Calculated properties

Crystal, Space group, Functional, Remark, Result, observed
Y2ZrGeSe6, P21/c, HSE06+D3, -, calculated least direct gap 1.47 eV; density 5.92 g/cm³, -
Sr2ZrSe4, Pbca, r²SCAN, -, calculated least direct gap 1.22 eV, -
stannite copper cadmium tin sulfide, -, r2SCANh, -, calculated least direct gap 0.98 eV; density 4.77 g/cm³; energy above competing phases -13 meV/atom, "band gap = 1.4 eV (tetragonal), density = 4.75 g/cm³ (tetragonal, experimental)"
niobium dioxide, I41/a, HSE, -, calculated least direct gap 1.57 eV, -
Mg2As2O7, Fd-3m, HSE, -, calculated least direct gap 2.56 eV, -
SrP2Se6, I4/mcm, r²SCAN, -, calculated least direct gap 1.35 eV, -
SiF4, Pbcn, HSE, -, calculated least direct gap 10.34 eV, -
Ba2SmMgN3, Pnma, r²SCAN, 4f levels left out, calculated least direct gap 1.49 eV, -
Zn3Mn5O8, I-43m, r2SCAN+U, -, calculated least direct gap 0.84 eV, -
SrCaRe2O6, Pmc21, HSE, -, calculated least direct gap 2.65 eV; density 8.19 g/cm³; energy above competing phases 29 meV/atom, -
Gd2RuO5, C2/c, r²SCAN, -, calculated least direct gap 0.97 eV, -
CuOsO3, R-3c, HSE, -, calculated least direct gap 1.16 eV; density 9.72 g/cm³, -
Cu2SeO6, P-1, r2SCAN+rVV10, -, calculated least direct gap 0.88 eV, -
MgMo2Se7, P1, r2SCAN+rVV10, -, calculated least direct gap 1.20 eV, -
LiBeTiF7, P213, r2SCAN+U, -, calculated least direct gap 5.04 eV, -
CsCr2OsO6, P312, r2SCAN+U, -, calculated least direct gap 1.63 eV, -